Simulation summary

Compound; System; Functional; Remark; Result
bare Si(100) p(2x2) slab with tilted dimers; one impact of a neutral 75 eV Ar atom, 0° off-normal, 0 K slab, initial line of flight 1.79 Å from Si in the top layer and 0.84 Å from Si at z = 1.4 Å, depth z positive into the slab from the outermost host atom; r2SCAN molecular dynamics; one trajectory, not a mean; substrate kinetic energy Ek at 545.9 fs 13.19 eV
fluorinated (-111) facet of m-HfO2 carrying 18.3 F per nm²; one impact of a neutral 25 eV Cl atom, incidence normal to the surface, impact site 0.1 Å from the uppermost Hf atom, passing 0.54 Å from F sitting 1.8 Å above the top and 0.10 Å from Hf sitting at the top, target at 0 K, depths relative to the host's topmost atom, positive down; r2SCAN molecular dynamics; one trajectory, not a mean; "substrate kinetic energy Ek at 0.8 fs 0.00 eV; substrate kinetic energy Ek at 6.2 fs 0.00 eV; substrate kinetic energy Ek at 11.6 fs 0.01 eV; substrate kinetic energy Ek at 17.3 fs 0.64 eV; substrate kinetic energy Ek at 21.1 fs 3.49 eV; substrate kinetic energy Ek at 25.4 fs 10.65 eV"